## orthorhombic WVB4 (Pmma)
SG4 results
formation energy: -0.5 eV per atom

## InAl4Sb2As3 (I-4m2)
DFT (PBEsol) results
formation energy: -0.2 eV per atom

## cubic AlRuSr2Se6 (Fm-3m)
OFR2 results
formation energy: -0.8 eV per atom

## orthorhombic VGaO4 (Cmmm)
DFT (r2SCAN) results
formation energy: -2.2 eV per atom

## trigonal Mo2CrNbC2N2 (P-3m1)
MACE-MPA-0 (machine-learned potential) results
formation energy: -0.3 eV per atom

## V8CrTa (C2/m)
hybrid DFT (HSE06) results
formation energy: 0.1 eV per atom

## trigonal Ti2Si2MoC5 (P3m1), ordered P3m1 structure with 12% unlike-atom pairs
DFT (r2SCAN) results
formation energy: -0.1 eV per atom

## rhombohedral Sc3SbSTe5 (R3m)
rev-vdW-DF2 results
formation energy: -1.0 eV per atom